DFT results

Q: What does B3LYP-D4/C-PCM give for the intermediate in the aqueous oxidation of the Si-B bond of SiF3-BH3⁻ (a cluster model of boron-doped silicon) by peracetic acid (3 further explicit waters, etchant at 1 mol/L, multistep oxidation; at this point: adduct)?
A: The Si–B distance to the leaving group is 2.006 Å, the new Si–O bond length is 1.922 Å and the entering group–reaction centre–leaving group bond angle is 87 deg.